Q: What does DFT-r2SCAN give for Ag3CuSr2Te4 (C222)?
A: The energy of formation is -0.77 eV per atom.

Q: What does DFT-PBEsol give for WCuAl4 (I4/mmm)?
A: The density of states within about 0.2 eV of the Fermi level is 0.149 states/eV per atom, the shear modulus (Hill average) is 73.39 GPa, the Young's modulus (Hill average) is 181.8 GPa, the elastic constant C11 is 160.2 GPa, the elastic constant C12 is 97.76 GPa and the elastic constant C13 is 63.51 GPa.